Simulation summary

compound	symmetry	system	functional	remark	result
Mg3GaO	Pm-3m	-	vdW-DF2	-	density of states within about 0.2 eV of the Fermi level 0.287 states/eV per atom
potassium calcium phosphide KCaP	P-62m, no. 189	-	PET-MAD-S 1.6+D3(BJ) (machine-learned potential)	-	volume 27.2 Å³/atom
gold thallium bromide AuTlBr4	C2/m, no. 12	-2.25% (010) biaxial strain	DFT-HSE06	-	computed band gap 1.26 eV
MgAl2O4 spinel	Fd-3m	-	DD-RSH-CAM	-	computed band gap 9.44 eV
Mg2SiO4	Cmc21, no. 36	-1.2% (001) biaxial strain	rigid-ion Morse (force field)	-	energy relative to the unstrained cell 2.837 meV/atom; mean in-plane stress, positive in tension -4.216 GPa
calcium zinc copper oxide Ca4ZnCuO6	C2/m, no. 12	-	AM05	doubtful: the gap is so narrow that the bands may be inverted	hole mass (harmonic mean over directions) 2.158 m_e
Cd5PbS4Se2	P3m1, no. 156	-	DFT-r2SCAN	-	density 5.211 g/cm³; mean distance to the nearest neighbour 2.599 Å; lattice constant a 4.250 Å; lattice constant c 21.50 Å; mean distance from the Pb site to its 4 nearest neighbours 2.843 Å
MgSnTeO6	P312, no. 149	-	DFT-PBEsol	-	bulk modulus 117 GPa
Ge2STe	Cm, no. 8	-0.5% (001) biaxial strain	PET-MAD-S 1.6 (machine-learned potential)	doubtful: it relaxed to a cell whose proportions differ from the given one's by over 8%	energy relative to the unstrained cell 0.209 meV/atom; mean in-plane stress, positive in tension -0.257 GPa
Rb2TeO3	P321, no. 150	constrained to the Cs2TeO3 lattice	DFT-r2SCAN	without LO-TO splitting	highest zone-center phonon 750 cm-1
yttrium aluminum carbide Y6Al2C	Fm-3m, no. 225	constrained to the Y6Al2O lattice	revTPSS	doubtful: the average over energy may be far from the value at the Fermi level itself, and can even change the other way	density of states within about 0.2 eV of the Fermi level 0.645 states/eV per atom
AlPSnS	P3m1	-	optB88-vdW	without LO-TO splitting	highest zone-center phonon 366 cm-1
Ta3MoN2	P3m1	-	optPBE-vdW	-	volume 13.4 Å³/atom
intermetallic TiAg2In	P2/m, no. 10	constrained to the ZrAg2In lattice	DFT-HSE06	-	computed band gap 0.00 eV
yttrium indium aluminum nitride YInAl2N4	I-4, no. 82	-	DFT-r2SCAN	-	lattice constant a 4.847 Å; lattice constant c 9.012 Å; density 4.921 g/cm³; mean distance to the nearest neighbour 1.981 Å; shortest distance from Y to its first shell of neighbours 2.246 Å; longest distance from Y to its first shell of neighbours 2.246 Å
Nb6VAl	Pm-3	-	DFT-PBEsol	-	lowest optical phonon at the zone centre (negative if imaginary) 133.3 cm⁻¹; electron-phonon coupling constant λ 0.675; electrons' mean free path at 300 K 1.914 nm
Si5C2Ge3	R3m, no. 160	at 2 GPa	DFT-PBEsol	without LO-TO splitting	highest zone-center phonon 724 cm-1
silver tin fluoride Ag3SnF7	Cm, no. 8	at 2 GPa	DFT-HSE06	-	computed band gap 2.57 eV
Hg2Cd3S3Te2	R3m, no. 160	-	DFT-PBEsol	-	lowest optical phonon at the zone centre (negative if imaginary) 16.38 cm⁻¹
AlPS3Se	P1, no. 1	+0.8% (001) biaxial strain	DFT-HSE06	-	computed smallest direct gap 3.226 eV
Ga2Al3P4As	Imm2, no. 44	+1.2% (010) biaxial strain	DFT-r2SCAN	-	longest distance from As to its first shell of neighbours 2.451 Å; strain normal to the (010) plane -0.633 %
hafnium tantalum carbide Hf2TaC3	P-3m1, no. 164	-	rev-vdW-DF2	-	volume 11.9 Å³/atom
strontium aluminum fluoride SrAlF6	Fm-3m, no. 225	+2.4% (001) biaxial strain	DFT-r2SCAN	without LO-TO splitting	highest zone-center phonon 608 cm-1
Pt2AlGaGe2	P-4m2	-	DFT-r2SCAN	-	volume 17.5 Å³/atom